HSE06+SOC run on AgCu3In4Te8 [P1], holes finished: maximum power factor divided by relaxation time at 300 K = 4.9 ×10¹⁰ W/(m K² s), maximum power factor divided by relaxation time at 600 K = 14 ×10¹⁰ W/(m K² s), maximum power factor divided by relaxation time at 900 K = 25 ×10¹⁰ W/(m K² s)
r2SCAN+SOC run on RuNiZr₂Sb₂ [I4̄2d], electron transport (remark: The undoped crystal's own electrons and holes change the coefficient by 10 μV/K or more up to 10¹⁸ per cm³ at 600 K and up to 10¹⁹ at 900 K, and the second set's often at heavier doping and lower temperature too. Those values hang on the gap, and on giving electrons and holes the same relaxation time. HSE06 gives these bands a gap of 0.83 eV) finished: maximum power factor divided by relaxation time at 300 K = 7.2 ×10¹⁰ W/(m K² s), maximum power factor divided by relaxation time at 600 K = 20 ×10¹⁰ W/(m K² s), maximum power factor divided by relaxation time at 900 K = 33 ×10¹⁰ W/(m K² s)